Simulation summary

Crystal, Symmetry, System, Functional, Result
tetragonal Ta2HfC3, "I4/mmm, #139", "O dopant on a C site (OC) (next to 4 Hf and 2 Ta), substitution level 1/15", PBEsol, cell parameter a 3.172 Å; c lattice constant 13.51 Å; average distance from the dopant site to its 6 nearest neighbors 2.324 Å; atomic volume change ΔΩ/Ω0 0.183 %
SnAuCu, -, "(001) film, film thickness ~13 Å", PBEsol, cell parameter a 4.083 Å; average nearest-neighbor distance 2.714 Å; distance between the outermost atomic planes 10.46 Å
monoclinic ordered Hf0.25Ti0.75O2, "Cm, #8", "Nb dopant on a Ti site (NbTi) (11-fold site), 16.7% Nb doping", PBEsol, cell parameter a 12.40 Å; lattice parameter b 3.842 Å; c lattice constant 6.680 Å; average nearest-neighbor distance at the doped site 1.807 Å; atomic volume change ΔΩ/Ω0 1.768 %
rhombohedral Si2CGe, "R3m, #160", -, PBE, cell parameter a 3.433 Å; c lattice constant 18.07 Å; density 3.803 g cm⁻³; average nearest-neighbor distance 2.047 Å; shortest interatomic contact 1.918 Å
monoclinic BiSb3Se2Te4, "Cm, #8", "Ge dopant on a Sb site (GeSb) (site 3 of 3), substitution level 1/9", PBE+D3(BJ), cell parameter a 7.256 Å; lattice parameter b 4.182 Å; c lattice constant 19.70 Å; average distance from the dopant site to its 6 nearest neighbors 2.967 Å; atomic volume change ΔΩ/Ω0 -1.421 %
C15 YIr2, Fd-3m, "Zr substituting for Y, 12.5% Zr", r2SCAN, cell parameter a 7.529 Å; average distance from the dopant site to its 16 nearest neighbors 3.125 Å; atomic volume change ΔΩ/Ω0 -0.762 %
Zn3InGaO6, R3m, "Mg substituting for In, 1 in 4", PBE, cell parameter a 3.313 Å; c lattice constant 42.18 Å; average distance from the dopant site to its 6 nearest neighbors 2.165 Å; atomic volume change ΔΩ/Ω0 -1.232 %
D019 Co3Mo, -, "Ru dopant on a Co site (RuCo), substitution level 1/18", PBE, cell parameter a 5.129 Å; c lattice constant 4.106 Å; average distance from the dopant site to its 12 nearest neighbors 2.574 Å; atomic volume change ΔΩ/Ω0 1.544 %
orthorhombic ordered NiGe0.5Si0.5, "Pmc2_1, #26", -, PBEsol, cell parameter a 3.428 Å; lattice parameter b 5.628 Å; c lattice constant 5.182 Å; density 7.245 g cm⁻³; average nearest-neighbor distance 2.293 Å; shortest interatomic contact 2.269 Å
monoclinic Ni2Rh3, "C2/m, #12", -, PBE, cell parameter a 8.672 Å; lattice parameter b 2.671 Å; c lattice constant 6.439 Å; density 10.96 g cm⁻³; average nearest-neighbor distance 2.588 Å; angle β between the conventional lattice vectors a and c 120.0 degrees
In2Ga2PSb3, Cm, -, r2SCAN, cell parameter a 14.48 Å; lattice parameter b 4.370 Å; c lattice constant 7.564 Å; density 5.390 g cm⁻³; average nearest-neighbor distance 2.562 Å; average distance from P to its 4 nearest neighbors 2.551 Å
Zr3N2, R-3c, -, PBE, cell parameter a 5.655 Å; c lattice constant 15.74 Å; density 6.894 g cm⁻³; average nearest-neighbor distance 2.270 Å; shortest interatomic contact 2.270 Å
rhombohedral ordered ZnS0.5Se0.5, "R3m, #160", "P dopant on a S site (PS), 14.3% P doping", PBEsol, cell parameter a 3.877 Å; c lattice constant 19.17 Å; average distance from the dopant site to its 4 nearest neighbors 2.291 Å; atomic volume change ΔΩ/Ω0 -0.003 %
monoclinic CdPb4STe4, "Cm, #8", -, r2SCAN, cell parameter a 7.758 Å; lattice parameter b 4.479 Å; c lattice constant 18.42 Å
cubic TaSi, "Fm-3m, #225", -, PBE, cell parameter a 5.149 Å; density 10.17 g cm⁻³; average nearest-neighbor distance 2.574 Å; average distance from Si to its 6 nearest neighbors 2.574 Å
Al, -, "(110) film, about 10 Å thick", PBEsol, cell parameter a 2.838 Å; lattice parameter b 4.014 Å; average nearest-neighbor distance 2.783 Å; distance between the outermost atomic planes 8.379 Å